Task: estimate the r2SCAN+rVV10 result for the reaction O-[C3H9Si]* + Ir(acac)3 → O-Ir(acac)2* + [C3H9Si]acac (Ir(acac)3 = tris(acetylacetonato)iridium) at a full inhibitor layer of (dimethylamino)trimethylsilane (bound by SiMe3(NMe2) + H* → SiC3H9* + C2H7N; 0.7 per nm²) on methylated amorphous SiO2 with 2.8 Si-CH3/nm² and 1.4 OH/nm² (model of SiOCH) (simulation cell cross-section 1.45 nm²) (remark: not checked against measurements; crowded by its periodic images; from a constrained structure, not a true saddle; one patch of a glass that a learned potential made; the slab may have a lower form).
Answer: activation barrier relative to the adsorbed state 4.14 eV

Q: What does r2SCAN+rVV10 give for a single Ir adatom at an A step (with a square microfacet), with W in every second site of its edge, of Ir(111) (remark: this method missed its lab check on barriers; the added element's arrangement is assumed)?
A: The E_a for hopping on the upper terrace is 0.513 eV, the migration barrier along the step bottom, by hopping is 1.553 eV, the E_hop for descent over the step (from the upper edge) is 0.401 eV, the additional step-edge barrier for hopping down, taken as descent saddle energy minus terrace saddle energy is -1.090 eV, the interlayer diffusion barrier by the exchange (push-out) mechanism, from the upper step edge is 0.451 eV and the ΔE_ES for the exchange mechanism, E_TS(descent) − E_TS(terrace) is -1.040 eV.

Task: estimate the PBE0-D3(BJ)//ωB97X-D3(BJ) result for an intermediate of the gas-phase oxidative addition Rh(EtCp) + SiH4 → RhH(EtCp)(SiH3) (triplet, with both the old and the new bonds) (remark: not checked against measurements).
Answer: 298 K enthalpy referenced to the isolated reactants -125.3 kJ mol⁻¹

Q: What does r²SCAN give for a Si dangling bond (backed by two Si and one O) near the interface of La-doped HfO2/SiO2 on Si(001) (0.5 Å into the Si from interface 1, the upper (001) face of Si against SiO2, total charge 0, reaction: Si• + H2 → Si-H + H) (remark: one path at one site in one model; the released atom ends up bonded, not free; may include a change elsewhere in the stack; the same calculation in HSE06 missed its lab check)?
A: The E_TS − E_IS is 0.93 eV.

Q: What does r2SCAN ΔSCF give for a Zn atom (neighbours O at 1.80, 1.88 and 2.09 Å; nearest metal Ga at 2.83 Å; 2.53 Å from the defect) at an O vacancy (charge +2; the missing O was bonded to 1 In and 2 Zn; nearest metals In at 2.3 Å, Zn at 2.5 Å, Zn at 2.8 Å, Ga at 3.2 Å and Ga at 3.4 Å) in reduced-density amorphous InGaZnO4 (ρ = 4.75 g cm⁻³) (remark: not checked against measurements; a learned potential made the glass; without the cell's charged background, about 0.2 eV higher per unit of positive charge)?
A: The Zn 2p core-level binding energy shift relative to the Zn average in the defect-free film is 1.62 eV.

Q: What does r2SCAN ΔSCF on r2SCAN+rVV10 geometries give for an I atom (bonded to Hf, and to Si of the surface; one of 2 alike) of intact adsorbed HfI4 on bare Si(100) p(2×2) surface with tilted dimers (adsorbed at a surface density of 0.85 × 10¹⁴ per cm²) (remark: its lab check passed, but had no case like this)?
A: The iodine 3d5/2 ionisation energy referred to the adsorbate-free surface's vacuum level after calibration against a single measured line is 625.31 eV.

Q: What does r²SCAN give for grain-boundary diffusion of Cu along the (10-13)[1-210] symmetric tilt boundary of hcp Ru (remark: this method missed its lab check)?
A: The activation enthalpy of diffusion in the [1-210] direction, including any defect formation enthalpy is 3.10 eV, the activation enthalpy of diffusion in the [30-3-2] direction, including any defect formation enthalpy is 4.89 eV, the change in diffusion activation energy from bulk to boundary (direction of lowest activation energy) is -1.64 eV and the minimum Q_gb plus segregation energy, relative to lattice diffusion is -2.24 eV.

Q: What does PBEsol ΔSCF on r2SCAN+rVV10 geometries give for a C atom (bonded to H and 2 C; one of 2 alike) of intact adsorbed thiophene on Mo(110) with half a monolayer of O adsorbed at three-fold hollows in a (2×1) pattern (adsorbed at a surface density of 0.89 × 10¹⁴ per cm²) (remark: not checked against measurements)?
A: The core-level C 1s binding-energy shift (relative to C bonded to H and 2 C in gaseous thiophene, after adding the adsorbate-free surface's work function) is -0.89 eV.

Task: estimate the r2SCAN+rVV10 result for the reaction Hf(C2H5)3* + Cl* → Hf vacancy + HfCl(C2H5)3(g) at a top Hf atom (originally bonded to 4 O and 3 Cl) on chlorinated m-HfO2(-111), Cl areal density 9.2 × 10¹⁴ cm⁻² (1.31 nm^2 surface supercell) (remark: not checked against measurements; includes the strain of a crowded layer; may include a rearrangement of the surface).
Answer: E_des of the etch product 1.61 eV

Q: What does PBEsol+SOC + Landauer transport give for the face-centred cubic Ir(111) contact with a 4-atomic-layer hexagonal close-packed Re(0001) interlayer (stacked bottom to top, max. strain 1%, parallel close-packed directions, aligned electrodes) (remark: the same calculation in r2SCAN missed its lab check on sharp joins of pure metals; an idealized interface)?
A: The ASR (area-specific resistance) is 1.27 fΩ m², the ⟨R⟩, average electron reflection probability is 69.5 % and the Landauer conductance divided by cross-sectional area is 0.5486 ×10¹⁵ S/m².

Task: estimate the rev-vdW-DF2 result for SiI2 adsorbed on Si-terminated IrSi(011) (axes b < a < c).
Answer: shortest Si-Ir distance (adsorbate Si, surface Ir) 2.33 Å, shortest I-Si distance (adsorbate I, surface Si) 2.75 Å and r_max(I–Si), adsorbate-internal bonds 2.68 Å

Q: What does r2SCAN ΔSCF on r2SCAN+rVV10 geometries give for a surface Al atom (bonded to 6 Ni and 3 Al, and to O of the adsorbate; level with the adsorbate-free surface's top heavy atom; one of 2 alike) beside reacted acetic acid (split into C2H3O (on Al and Ni) and OH (on Al and Ni)) on bare NiAl(110) (coverage 1.08 per nm²) (remark: its lab check passed, but had no case like this; other products may be lower)?
A: The Al 2p3/2 binding energy shift relative to the substrate peak is 0.42 eV, the Al 2p3/2 CLS in the initial-state approximation, relative to the substrate peak is 0.38 eV and the core-hole screening contribution to the Al 2p3/2 BE shift relative to the substrate signal is 0.04 eV.

Task: estimate the transition-state theory on HSE06-D3(BJ)//r2SCAN+rVV10 result for tricarbonyl(trimethylenemethane)ruthenium adsorbed on a full inhibitor layer of trimethoxy(propyl)silane (bound by Si(nPr)(OMe)3 + H* → SiC5H13O2* + CH4O; 2.0 per nm²) on a-WO3 with 4.1 OH/nm² (W native oxide model) (supercell area 1.46 nm², p_gas = 10 Pa) (remark: not checked against measurements; one patch of a glass that a learned potential made; with estimated vibrations).
Answer: log₁₀ of the equilibrium fractional surface coverage of the undissociated molecule at 250 °C, reactions excluded -8.9

Q: What does GGA-PBEsol give for polar orthorhombic (Pca21) Hf0.5Zr0.5O2 (clamped to the polar phase's (111) plane at +3% biaxial strain, in its own lowest orientation, one quasi-random Hf16Zr16O64 cell) (remark: not checked against measurements)?
A: The shortest axis of the pseudocubic unit cell is 5.099 Å, the intermediate pseudocubic lattice parameter is 5.103 Å and the pseudocubic long-axis length is 5.314 Å.

Q: What does a collision-limit estimate on PBE0-D3(BJ) give for the gas-phase reaction TaCl4(NH2) → TaCl4 + NH2 (remark: not checked against measurements)?
A: The upper limit of log10 k∞ (k∞ in s⁻¹) at 200 °C is -19.4, the upper limit of log10 k∞ (k∞ in s⁻¹) at 300 °C is -12.8 and the upper limit of log10 k∞ (k∞ in s⁻¹) at 400 °C is -8.2.

Task: estimate the CCSD(T)//ωB97X-D3(BJ) result for H atom loss on electron ionization of gaseous AcOH leaving a rearranged OAc⁺ cation and 2 free electrons (parent molecule: acetic acid).
Answer: thermochemical reaction threshold ΔE(0 K) 12.32 eV